DFT results

Calculations on TiTe (I41md) with r²SCAN yield a shear modulus of 59.4 GPa, a Young's modulus of 148 GPa, a Poisson ratio of 0.24, a density of 6.87 g/cm³, a hydrostatic bulk modulus of 95.5 GPa and a universal anisotropy index of 0.33. With r²SCAN, we obtain for Ca1 Pd4 (I4/m) an absorption of a small sphere in water (400 to 700 nm) of 17 μm²/μm³ and an absorption of a small sphere in water (700 to 1350 nm) of 4.8 μm²/μm³. With HSE06, we obtain for Na2CaNpF8 (I-4m2) a calculated band gap of 4.12 eV. Calculations on K3LaGe2O7 (P63/mmc) with HSE06 yield a calculated least direct gap of 4.83 eV and a calculated band gap with spin-orbit coupling of 4.83 eV. Calculations on B1 F1 H4 N1 O4 P1 (P2_13) with r²SCAN+SOC yield a r2SCAN gap with the coupling of 6.61 eV. With r²SCAN+rVV10, we obtain for Ce1 Rb1 Se1 Te1 (R3m) a bulk over shear modulus of 1.72, a longitudinal sound speed of 3.41 km/s, a transverse sound speed of 1.95 km/s, a mean sound speed of 2.17 km/s, a Debye temperature of 195 K and a minimum lattice thermal conductivity of 0.37 W/(m K). With r²SCAN, we obtain for Y2Pt3ZnGe4 (P-4m2) a bulk modulus of 132 GPa. Calculations on Sr2SiO3Cl2 (I4/m) with r²SCAN yield a bulk over shear modulus of 2.43, a longitudinal sound speed of 5.21 km/s, a transverse sound speed of 2.69 km/s, a mean sound speed of 3.01 km/s, a Debye temperature of 337 K and a minimum lattice thermal conductivity of 0.84 W/(m K). With r²SCAN, we obtain for Ba6 Cu1 Pd1 (P-31c) (remark: metallic, and in good metals electrons carry most of the heat) a bulk over shear modulus of 1.89, a longitudinal sound speed of 2.29 km/s, a transverse sound speed of 1.28 km/s, a mean sound speed of 1.42 km/s, a Debye temperature of 113 K and a minimum lattice thermal conductivity of 0.19 W/(m K). With r²SCAN, we obtain for Cr3 N1 Rh1 (Pm-3m) an electrons per atom (filled shells, Cr 3d) of 4.8, a band centre from the Fermi level (filled shells, Cr 3d) of -2.35 eV, an electrons per atom (filled shells, Rh 4d) of 8.4, a band centre from the Fermi level (filled shells, Rh 4d) of -2.41 eV, an electrons per atom (filled shells, N 2p) of 4.2 and a band centre from the Fermi level (filled shells, N 2p) of -6.04 eV. Calculations on Al2 La3 (P4/mbm) with r²SCAN yield a unscreened plasma energy of free electrons of 2.85 eV, a least unscreened plasma energy over polarisations of 2.15 eV, a lowest plasmon of 11.58 eV, a plasmonic quality −ε1/ε2 at 633 nm of 0.34, a sunlight absorbed by an opaque piece of 38 % and a daylight through a 10 nm film of 31 %. Calculations on B6 Fe20 Ta3 (Fm-3m) with r²SCAN+SOC yield a spin magnetisation of 1.61 T.